SevenNet-0+D3(BJ) (machine-learned potential) predicts that Hf2SnGeO8 (C222) has a polycrystalline shear modulus in the Voigt-Reuss-Hill approximation of 47.57 GPa, a VRH Young's modulus of 130.3 GPa, a highest Γ-point phonon frequency of the simulation cell of 838.0 1/cm, an enthalpy of mixing ΔH_mix from the I-4m2 end members HfSnO4 and HfGeO4 of 4.166 meV/atom, a Poisson's ratio (Hill) of 0.370 and a longitudinal wave velocity of the polycrystalline aggregate of 5.711 km s⁻¹.
PBEsol gives YGa2AlN4 (Pmm2) an atomic volume of 12.5 Å³/atom.